Calculated properties

When O substituting for As at the Ga-core vacancy-type Frank partial dislocation in gallium(III) arsenide [F-43m] (b = 1/3⟨111⟩, ξ = ⟨110⟩, SF plane (111), best core geometry from the search, supercell length 16.0 Å per defect along the line) is calculated with r2SCAN meta-GGA, the shortest interatomic distance to O at the core in charge state +1 is 1.96 Å, the Löwdin charge on O at the dislocation core in charge state +1 is -0.68 e, the separation between the most favourable binding site and the centre of the dislocation core in charge state +1 is 3.9 Å and the Voronoi excess volume, before segregation, of its most favourable core site at charge +1 is -5.3 %.